First-principles data

At the DFT (LDA) level, Br substituting for Te in RbK2TeH (P4/mmm) (1 in 8) shows a net spin magnetic moment per cell of 0.986 μ_B and a largest atomic spin magnetic moment of 0.226 μ_B.
At the HSE03 level, the (100) facet of tetragonal Rh<sub>2</sub>ScSi<sub>2</sub> (I4/mmm) (7.9 Å thin film) shows a calculated band gap of 0.00 eV.